GGA-PBEsol predicts that Nb3Mo3C2N4 (P-3m1) has an elastic constant C33 of 739.4 GPa, an elastic constant C44 of 237.4 GPa, a Poisson's ratio (Hill average) of 0.243, a longitudinal speed of sound in a polycrystal of 8.491 km/s, a transverse speed of sound in a polycrystal of 4.945 km/s and an elastic Debye temperature of 746.2 K. GGA-PBE gives NiAs-type MoN a density of states within about 0.2 eV of the Fermi level of 0.479 states/eV per atom and a mean Fermi velocity of 6.790 10⁵ m/s. PET-OMat-S+D3(BJ) (machine-learned potential) predicts that MgCd2Zn3O6 (Cm) (at 10 GPa) has a volume of 13 Å³/atom. HSE06@PBE predicts that a sheet of CaPb3I8 (+0.75% in-plane biaxial strain) has an electron affinity of 3.6 eV.